Q: What does DFT-r2SCAN give for the (11-23) MnMgLa2O6 surface (R-3)?
A: The surface energy γ is 1.57 J m-2.

Task: estimate the r2SCAN, with independent particles result for η-Fe3W3C.
Answer: film extinction coefficient at 193 nm 2.31, film RI at 193 nm 1.77 and absorber thickness for OD = 3 at λ = 193 nm 46 nm

Q: What does DFT-r2SCAN give for Zn4TeS3 (P-43m)?
A: The CBM effective mass is 0.20 mₑ.

Task: estimate the HSE06 with independent particles, at long wavelengths result for Zn8Te7S (F-43m) (wavelength: 589).
Answer: independent-particle refractive index n(λ → ∞) from the HSE06 band structure 2.61 and long-wavelength birefringence in the independent-particle approximation with HSE06 bands 0.000

Task: estimate the Boltzmann equation in r2SCAN+rVV10, with Sc's mass set to 300 result for Sc4C3 (I-43d) (temperature: 300, mass of: Sc, mass: 300.0).
Answer: wave-like tunneling fraction of the lattice thermal conductivity at 300 K from the Boltzmann transport equation in r2SCAN with the mass of one element altered 4.94 %, r2SCAN BTE 4ph share of heat-carrying phonon scattering at T = 300 K with mass substitution on one element 11.8 %, phonon MFP at 50% κ_L accumulation at 300 K from the r2SCAN BTE with the atomic mass of one element modified 32.0 nm, a-axis lattice thermal conductivity κ_lat at 300 K with mass substitution on one element (r2SCAN, phonon BTE) 9.63 W/mK, b-axis lattice thermal conductivity at 300 K (BTE, r2SCAN) with the atomic mass of one element changed 9.63 W/mK and lattice thermal conductivity along the c axis at 300 K (BTE, r2SCAN, one element's mass modified) 9.63 W/mK

Q: What does r2SCANh give for Sn(PO4)(OH) (P-1)?
A: The static dielectric constant is 6.3.

Task: estimate the Boltzmann equation in r2SCAN+U result for SnMn2CaO6 (R3).
Answer: relative contribution of phonon coherences to the lattice thermal conductivity at 300 K (BTE, r2SCAN+U) 4.00 % and average phonon linewidth-to-frequency ratio at 300 K from the Boltzmann transport equation with r2SCAN+U 1.70 %

Task: estimate the DFT-r2SCAN result for BaBS3 (P1).
Answer: density 3.15 g/cm³, E_compound − E_competing phases 43 meV/atom and cohesive energy (E_coh) 4.70 eV/atom

Task: estimate the r2SCAN+rVV10 result for CdErCsTe3 (Cmcm).
Answer: bulk modulus K 23 GPa

Task: estimate the r2SCAN, quasi-harmonic to first order result for Ag8Cu (I4/mmm).
Answer: average linear CTE at 300 K (r2SCAN) 19.9 10⁻⁶/K, mode-averaged Grüneisen parameter at 300 K calculated with the r²SCAN functional 2.57 and constant-volume thermal pressure coefficient at 300 K from the r2SCAN functional 6.25 MPa/K

Task: estimate the r2SCANh, of the electrons alone, at long wavelengths result for Ta7LaO19 (P-6c2).
Answer: linear birefringence 0.064 and refraction index 2.200

Q: What does DFT-r2SCAN give for CuHoAs2 (P4/nmm)?
A: The ΔH_f is -0.94 eV/atom.

Task: estimate the r2SCANh result for pyrochlore Sn2Lu2O7.
Answer: ΔH_f -2.80 eV/atom

Q: What does DFT-r2SCAN give for rock-salt ScC (Fm-3m)?
A: The density is 3.69 g/cm³, the E_compound − E_competing phases is 345 meV/atom, the cohesive energy (E_coh) is 6.07 eV/atom and the Fermi-level density of states is 0.68 per eV per atom.
When it is measured, the density is 3.59 g/cm³.

Task: estimate the r2SCAN+rVV10 result for Pd4Pt4Sn (I4/mmm).
Answer: total magnetic moment per atom 0.00 μB/atom

Task: estimate the r2SCAN, quasi-harmonic to first order result for SrTe3O8 (C2/c).
Answer: thermal expansion coefficient along the c axis at 300 K calculated with r2SCAN 8.9 10⁻⁶/K

Task: estimate the Boltzmann equation in the hybrid HSE06 result for B4C (Cm) (temperature: 300).
Answer: direction-averaged lattice thermal conductivity κ_lat at 300 K from the HSE06 phonon BTE 175.52 W/mK, min. principal κ_L (300 K, BTE, HSE06) 162.89 W/mK, ratio of κ_L along the most conductive direction to that along the least conductive at 300 K (Boltzmann transport, HSE06) 1.17, mode-averaged relative phonon linewidth ⟨Γ/ω⟩ (HSE06 + BTE, 300 K) 0.17 % and relative coherence contribution to the lattice thermal conductivity at 300 K (BTE, HSE06) 0.19 %
When B4C (R-3m) is measured, the thermal conductivity is 28 W/(m K) (ceramic, 303 to 373 K).

Q: What does Boltzmann equation in r2SCAN+U give for NiCu2O2 (C2/c)?
A: The proportion of κ_lat carried by intermode tunnelling at 300 K calculated with r2SCAN+U is 3.83 % and the r2SCAN+U average phonon linewidth-to-frequency ratio at 300 K is 1.7 %.

Q: What does r2SCAN+rVV10 give for PbS3 (P21/m)?
A: The density is 4.73 g/cm³, the E_compound − E_competing phases is 82 meV/atom and the cohesive energy (E_coh) is 3.34 eV/atom.

Q: What does DFT-PBEsol give for Tc2MoTi (Fm-3m)?
A: The minimum eigenvalue of the electron-phonon resistivity tensor ρ_e-ph at 300 K is 10.53 μΩ-cm, the ρ_max/ρ_min over crystal directions is 1.00, the phonon contribution to the electrical resistivity at 77 K (Ziman formula) is 1.05 μΩ-cm, the phonon-limited TCR at 300 K is 0.388 % per K, the Drude transport lifetime τ_tr at T = 300 K is 23.9 fs and the plasma frequency (PBEsol) is 4.41 eV.

Task: estimate the DFT-r2SCAN result for PdCa3 (Pnma).
Answer: ΔH_f -0.42 eV/atom

Task: estimate the r2SCAN+rVV10 result for Y2PdSb2 (P-4m2).
Answer: total magnetic moment per atom 0.00 μB/atom

Task: estimate the r2SCANh result for In2Ce2Ba4O11 (Pm).
Answer: calculated direct gap E_g^dir 3.41 eV, calculated electronic band gap E_g with SOC included 3.28 eV, density 6.37 g/cm³ and E_compound − E_competing phases 17 meV/atom

Q: What does Boltzmann equation in r2SCAN, with Ge's mass set to 28.1 give for B20 RuGe (P213) (temperature: 300, mass of: Ge, mass: 28.1)?
A: The wave-like tunneling fraction of the lattice thermal conductivity at 300 K from the Boltzmann transport equation in r2SCAN with the mass of one element altered is 0.87 %, the r2SCAN BTE 4ph share of heat-carrying phonon scattering at T = 300 K with mass substitution on one element is 4.6 %, the phonon MFP at 50% κ_L accumulation at 300 K from the r2SCAN BTE with the atomic mass of one element modified is 56.6 nm, the a-axis lattice thermal conductivity κ_lat at 300 K with mass substitution on one element (r2SCAN, phonon BTE) is 12.16 W/mK, the b-axis lattice thermal conductivity at 300 K (BTE, r2SCAN) with the atomic mass of one element changed is 12.16 W/mK and the lattice thermal conductivity along the c axis at 300 K (BTE, r2SCAN, one element's mass modified) is 12.16 W/mK.

Task: estimate the DFT-r2SCAN result for ThNBr (P4/nmm).
Answer: high-frequency dielectric constant ε_∞ 5.38, lowest optical phonon frequency ω_opt(Γ) 70 cm⁻¹, highest phonon frequency at Γ with the non-analytical term correction 634 cm⁻¹ and average polar-mode frequency ⟨ω⟩ 90 cm⁻¹

Q: What does DFT-r2SCAN give for AgPtF6 (P-1)?
A: The density is 6.35 g/cm³, the E_compound − E_competing phases is -80 meV/atom and the cohesive energy (E_coh) is 3.21 eV/atom.

Q: What does DFT-PBEsol give for BiCuBa (P6_3/mmc) (wavelength: 555, thickness: 200) (remark: only rough, in a semimetal)?
A: The plasma frequency anisotropy ω_p,mid/ω_p,max along the principal axes is 1.

Q: What does DFT-r2SCAN give for Y4TeS5 (C2/m)?
A: The density is 3.86 g/cm³, the E_compound − E_competing phases is 125 meV/atom and the cohesive energy (E_coh) is 5.52 eV/atom.

Q: What does DFT-r2SCAN give for rock-salt ThC (Fm-3m)?
A: The volume per atom is 19.3 Å³/atom.

Q: What does DFT-r2SCAN give for Sn2Ir2Mg (P-3m1)?
A: The energy width of the hyperbolic regime is 0.00 eV, the CIE 1976 a,b chroma is 9, the L* value is 73, the a* (redness/greenness) is -3, the color coordinate b* is -9 and the lowest plasma energy E_p over electric-field directions is 4.31 eV.

Q: What does G0W0@r2SCAN give for Mg2BiNa3O6 (C2/m)?
A: The G0W0 onset of fast impact ionisation for electrons is 11.35 eV, the calculated E_g (G0W0, as used in the ionization rates) is 4.57 eV, the G0W0 onset of fast hole-initiated impact ionisation is 8.0 eV and the hot-electron lifetime 15 eV above the conduction band edge (G0W0) is 2.99 fs.

Task: estimate the r2SCAN+rVV10 result for the (110) Cd2HgMgTe4 surface (I-42m).
Answer: surface energy γ 0.36 J m-2